Crystal & Space group & Case & Theory & G0W0 quasiparticle band gap with an HSE06 starting point [eV] & Minimum direct quasiparticle gap within a single spin channel (G_0W_0, HSE06 starting point) [eV] & Spin splitting of the conduction band edge (HSE06+G0W0) [eV] & VBM spin splitting (G0W0, HSE06 starting point) [eV] \\
\hline
AsCdCu₃MnO₆ & C2, #5 & start: HSE06 & G0W0@HSE06 & 2.37 & 2.46 & 0.00 & 0.00 \\
Cu₂MnO₆SnZn₂ & Pm, #6 & start: HSE06 & G0W0@HSE06 & 2.06 & 2.22 & 0.00 & 0.00 \\